DFT results

Crystal; Space group; Case; Theory; Remark; Result
wurtzite GaN; P63mc; Be on Ga's site next to a vacancy of Ga, net spin 2 μB at charge 0 and 3 μB at charge -1; r²SCAN; "the same atoms are lower as another defect; may be a broken-symmetry spin state; the spin is unsure; from an extrapolated curve; such barriers missed their lab check, and real ones can be far lower"; classical hole trapping barrier from configuration-coordinate potential energy curves, defect charge -1 before capture 0.01 eV
rutile germanium oxide; -; germanium vacancy (V_Ge), total magnetization (μB): 1 for q = -3, 0 for q = -4; HISS; "from an extrapolated curve; such barriers missed their lab check, and real ones can be far lower"; classical hole trapping barrier from configuration-coordinate potential energy curves, defect charge -4 before capture 0.29 eV